First-principles data

compound & symmetry & case & method & remark & result \\
\hline
rhombohedral Hf2CdMgO6 & R3 & sheared by +2.25% between the [0001] and [11-20] axes & GGA-PBEsol & - & E(ε) − E(0) 0.972 meV/atom; shear stress σs 1.145 GPa \\
trigonal SnTiS2Se2 & P3m1 & (0001) biaxial strain, ε = -1% & PBE+D3(BJ) & - & E(ε) − E(0) 2.201 meV/atom; mean in-plane stress σ∥ (positive = tensile) -1.428 GPa \\
hexagonal MoWS2Se2 & P-6m2 & (0001) biaxial strain, ε = +3% & GFN1-xTB (tight binding) & doubtful: it relaxed to a cell whose proportions differ from the given one's by over 8% & E(ε) − E(0) 18.81 meV/atom; mean in-plane stress σ∥ (positive = tensile) 5.267 GPa \\
rhombohedral NbZrO4 & R-3m & -0.75% uniaxial strain parallel to [11-20] & PET-OMat-S (machine-learned potential) & - & E(ε) − E(0) 0.488 meV/atom; uniaxial normal stress (compression negative) -1.937 GPa \\
monoclinic ordered Si0.5Ge0.5 & Pm & (001) biaxial strain, ε = -1% & GFN1-xTB (tight binding) & - & E(ε) − E(0) 2.409 meV/atom; mean in-plane stress σ∥ (positive = tensile) -1.680 GPa \\
bcc Fe & - & (001) biaxial strain, ε = -2% & PET-OMat-S (machine-learned potential) & - & E(ε) − E(0) 6.144 meV/atom; mean in-plane stress σ∥ (positive = tensile) -4.371 GPa \\
trigonal Hg2Cd4STe5 & P3m1 & +2% [0001] uniaxial strain, lateral dimensions fixed & GGA-PBE & - & E(ε) − E(0) 2.373 meV/atom; uniaxial normal stress (compression negative) 1.234 GPa \\
Hf3Zr2S10 & C2/m & +1% uniaxial strain along [010] & PET-OMat-S+D3(BJ) (machine-learned potential) & - & E(ε) − E(0) 0.802 meV/atom; uniaxial normal stress (compression negative) 1.204 GPa \\
3C-SiC & F-43m & (110) biaxial strain, ε = +2.25% & EDIP (force field) & - & E(ε) − E(0) 15.82 meV/atom; mean in-plane stress σ∥ (positive = tensile) 10.58 GPa \\
WMoRu5Ir & Amm2 & +2.4% shear strain between [100] and [001] & PET-OMat-S (machine-learned potential) & - & E(ε) − E(0) 3.492 meV/atom; shear stress σs 3.276 GPa \\
SnGe3 & R3m & +2% uniaxial strain along [0001], other dimensions held & GFN1-xTB (tight binding) & - & E(ε) − E(0) 3.697 meV/atom; uniaxial normal stress (compression negative) 2.125 GPa \\
InS & - & sheet, +1% biaxial strain in its plane & CHGNet 0.3.0 (machine-learned potential) & - & E(ε) − E(0) 0.503 meV/atom; average in-plane stress σ2D (+ tensile, − compressive) 0.144 N/m \\
zinc-blende ZnS & F-43m & +3% (001) biaxial strain, out-of-plane dimension fixed & GGA-PBE & - & E(ε) − E(0) 16.57 meV/atom; mean in-plane stress σ∥ (positive = tensile) 4.075 GPa \\
rutile MnO2 & - & +2.4% (001) biaxial strain, out-of-plane dimension fixed & GGA-PBEsol & doubtful & E(ε) − E(0) 17.00 meV/atom \\
trigonal ordered Sn0.5Si4.5C & P3 & (0001) biaxial strain, ε = -1% & PET-OMAD-S (machine-learned potential) & - & E(ε) − E(0) 2.814 meV/atom; mean in-plane stress σ∥ (positive = tensile) -2.663 GPa \\
delta′-NbN & P63/mmc & +0.8% biaxial strain in the (0001) plane & MACE-MPA-0 (machine-learned potential) & - & E(ε) − E(0) 2.304 meV/atom; mean in-plane stress σ∥ (positive = tensile) 4.241 GPa \\